First-principles data

Hg$_2$SnS$_2$Te [I4/mmm], P = 4.5 GPa by r2SCAN → calculated VBM–CBM gap 0.0 eV
Ru2Ni2Cu2AlGa [P4mm] by HSE06 → calculated VBM–CBM gap 0.0 eV